crystal & symmetry & case & method & result \\
\hline
ZrSn2C3 & Imm2 & - & LDA & enthalpy of formation 0.59 eV/atom \\
SrHfPd2Al & I-4m2 & - & MS1 & electronic DOS in a window of about ±0.2 eV centered on the Fermi energy 0.878 states/eV per atom \\
ordered Zr0.5Ti0.5Zn2 & F-43m & under biaxial strain of +2.25% in the (001) plane, other dimensions fixed & PBEsol+DMFT & maximum dynamically screened moment of a d shell in the paramagnetic state 1.183 Bohr magnetons; largest instantaneous d-electron local moment 2.000 Bohr magnetons; effective mass enhancement 1.731 \\
TlSb2O4Br & P4/mmm & - & LDA & hole effective mass m_h* harmonically averaged over directions 0.686 m_e; median photon energy hν for optical transitions 5.207 eV \\
SnPbGe3Si3 & Pm & - & optB88-vdW & enthalpy of formation 0.18 eV/atom \\
Ti2TaAl5 & Pmmm & - & r2SCAN+rVV10 & electronic DOS in a window of about ±0.2 eV centered on the Fermi energy 0.379 states/eV per atom \\
SrSnTe2 & Cm & - & HSE06 & volume 36.0 Å³/atom \\
stannite copper cadmium germanium selenide & - & (001) in-plane biaxial strain of -1.2% & LDA & E_strained − E_unstrained 1.526 meV/atom; mean biaxial stress (tension positive) -0.912 GPa \\
ordered Hf0.5Zr0.5B2 & P6/mmm & - & r2SCAN & product of resistivity and electron mean free path along the c direction 25.90 10⁻¹⁶ Ω m² \\
Co2Ir2Sb4TeSe3 & P1 & - & r2SCAN & maximum zone-centre vibrational frequency of the computational cell 276.1 cm-1; E_mix (ref. Ir4Sb4TeSe3 and Co4Sb4TeSe3, both R3) 3.466 meV/atom \\
Mg2Cd2SeTe3 & Fmm2 & - & LDA & enthalpy of formation -0.65 eV/atom \\
Fe7Pd & Im-3m & - & r2SCAN+SOC & electronic DOS in a window of about ±0.2 eV centered on the Fermi energy 0.523 states/eV per atom; maximum local spin moment 2.907 Bohr magnetons; maximum on-site orbital magnetic moment (absolute value) 0.049 Bohr magnetons \\